First-principles data

C4H6Se2 [Fdd2] was studied in HSE06+D3(BJ), where its calculated VBM–CBM gap equals 4.12 eV.

Within r²SCAN, MgHf4N5 [#87] (ε_[001] = +1.5%, uniaxial) is found to have a calculated VBM–CBM gap of 0.00 eV.

Within mBEEF, Mo4IrRhCo2 [#123] is found to have a calculated VBM–CBM gap of 0.00 eV.

Within HSE06+D3, C4H4FN3O [P21/c] (at 6 GPa) is found to have a calculated VBM–CBM gap of 4.33 eV.

Within GGA-PBEsol, Na2LiCa6N3Se3 [#12] (+3% biaxial (100) strain at constant perpendicular cell length) is found to have a calculated VBM–CBM gap of 0.75 eV.

Within r²SCAN, Ti3Al7 [#12] (under biaxial strain of -1.2% in the (001) plane) is found to have a calculated VBM–CBM gap of 0.00 eV.

AgZnAlSe3 [#8] (ordered Cm structure with 57% unlike-atom pairs) was studied in HSE06, where its calculated VBM–CBM gap equals 1.56 eV.

In2AlPAs2 [#156] (at p = 6 GPa) was studied in MS1, where its calculated VBM–CBM gap equals 1.13 eV.